Computed values

[B3LYP-D4/C-PCM] Ge-Si bond oxidation by H2O2 + HCl in water (SiGe, cluster model GeH3-SiH3), +3 explicit H2O, [preassociated etchant] = 1 M, one-step oxidation (remark: this method missed its lab check; ωB97M-V's barriers for Ge and SiGe are far above those from measured etch rates): Gibbs energy rise at 25 °C (between the two points that set ωB97M-V's barrier) = 132.3 kJ/mol